Simulation summary

compound & case & method & remark & net Ru atom uptake per ALD cycle at 300 °C [atoms/nm²] \\
\hline
thermal ALD of Ru on Ru(0001) from Ru(PhEt)(chd), then NH3, then H2 & doses: 10 Pa for 2 s then 100 Pa for 10 s then 100 Pa for 10 s, with 5 s purges, PhEt: ethylbenzene, chd: 1,3-cyclohexadiene & a mean-field microkinetic model on rev-vdW-DF2 (worse than guessing on published processes) & this model missed its lab check; the model has no sink for the precursor's carbon, so any that stays limits growth; no growth of Ru, with solid C favoured; that may be false, as this functional puts deposition too far uphill & 0.079 \\